Computed values

Compound; Space group; System; Method; Remark; Surface energy [J/m²]
GaHf2N; P63/mmc; (10-10) face, 5.5 Å slab; r²SCAN+SOC; doubtful: it includes the strain energy of another functional's geometry; 2.1
ZrTa2; P63/mmc; (10-10) surface, 14.4 Å film; HISS; doubtful: it includes the strain energy of another functional's geometry; 2.1
NiV; P4/mmm; (110) face, 10.6 Å slab; PET-OMat-S (machine-learned potential); -; 2.7
CoCu2Ni3; P4mm; (110) face, 5.2 Å slab; LDA; doubtful: it includes the strain energy of another functional's geometry; 3.0
CuPd2Zr; Pmmn; (100) face, 6.8 Å slab; r2SCAN; -; 1.6
LaScTiIr2; I-4m2; (100) surface, 6.4 Å film; optB86b-vdW; doubtful: it includes the strain energy of another functional's geometry; 1.7
Mo3N2; R-3m; (10-11) face, 9.8 Å slab; HSE06; doubtful: it includes the strain energy of another functional's geometry; 2.8
Fe4Pd2Pt3; C2/m; (001) face, 23.0 Å slab; PBEsol; -; 2.4
As2Be; P21/c; (100) face, 8.4 Å slab; r2SCAN; -; 0.6
TiV6Mo5; Cmmm; (010) surface, 12.9 Å film; HSEsol; doubtful: it includes the strain energy of another functional's geometry; 3.1
HgSSeZn; P2221; (110) face, 12.2 Å slab; HSE06; -; 0.2
FeAl6Ge2; P-62m; (10-10) surface, 11.7 Å film; r2SCAN; -; 0.7
Y5Pd4In; P4/mmm; (101) surface, 13.7 Å film; HSE06; doubtful: it includes the strain energy of another functional's geometry; 1.4
CsH (cesium hydride); P63/mmc; (10-10) face, 14.9 Å slab; PET-OMAD-S+D3(BJ) (machine-learned potential); -; 0.3
Hg2STe3Zn2; Cm; (010) face, 8.7 Å slab; r²SCAN+D4; -; 0.3
CuNiZr2; P21/m; (010) face, 8.3 Å slab; HSEsol+SOC; doubtful: it includes the strain energy of another functional's geometry; 2.1
IrNi; I41/amd; (001) face, 7.5 Å slab; r2SCAN; -; 3.1
Ag4CuLa5; P4/mmm; (101) face, 3.6 Å slab; HSE06; doubtful: it includes the strain energy of another functional's geometry; 1.0
HfGeO4 (hafnium germanate); I41/amd; (100) face, 10.0 Å slab; PBEsol; -; 0.9
Zr2Ir6B; Fm-3m; (111) surface, 4.6 Å film; MACE-MPA-0 (machine-learned potential); -; 2.2
AlC2Hf4Te; P-6m2; (11-20) face, 6.7 Å slab; HSE06; doubtful: it includes the strain energy of another functional's geometry; 2.0
IrPdSr4; C2/c; (001) face, 6.4 Å slab; HSE06; doubtful: it includes the strain energy of another functional's geometry; 0.3
AgAsS; Pnma; (001) face, 11.8 Å slab; HISS; doubtful: it includes the strain energy of another functional's geometry; 1.0
SeSnTe; Pnma; (010) face, 4.0 Å slab; r2SCAN; -; 0.3